DFT results

DFT-r2SCAN run on Al1 Ir1 Ti1 Zn1 (F-43m) finished: enthalpy of formation = -0.76 eV per atom
DFT-PBEsol run on rhodium(III) fluoride (R-3c) finished: enthalpy of formation = -1.53 eV per atom [expt.: formation enthalpy -143.6 kcal/mol, or -1.557 eV/atom (298 K)]
OFR2 run on Ge2 Ta1 V2 W1 (P4mm) finished: enthalpy of formation = -0.17 eV per atom
DFT (LDA) run on Pb1 Si1 Sn2 (C2) finished: enthalpy of formation = 0.15 eV per atom
DFT-r2SCAN run on ZrTa5Al3C3 (Cm) finished: enthalpy of formation = -0.64 eV per atom
optB88-vdW run on La2 P1 (I4_1/amd) (remark: doubtful: it includes the strain energy of another functional's geometry) finished: enthalpy of formation = -0.97 eV per atom
MACE-MPA-0 (machine-learned potential) run on SnGe3Si6 (R3m) finished: enthalpy of formation = 0.06 eV per atom
WC run on Ag4 Br2 Cl1 I1 (I-4) finished: enthalpy of formation = -0.35 eV per atom
DFT-HSE06 run on Al1 Au1 Ga2 Ge2 Sc3 (Amm2) finished: enthalpy of formation = -0.69 eV per atom
SevenNet-l3i5 (machine-learned potential) run on PtAg5 (Cmmm) finished: enthalpy of formation = 0.02 eV per atom
DFT-HSE06 run on In3AlAs2Bi2 (Fmm2) (remark: doubtful: it includes the strain energy of another functional's geometry) finished: enthalpy of formation = -0.20 eV per atom
DFT-r2SCAN run on Ag1 Au1 La1 Mg1 (R3m) finished: enthalpy of formation = -0.54 eV per atom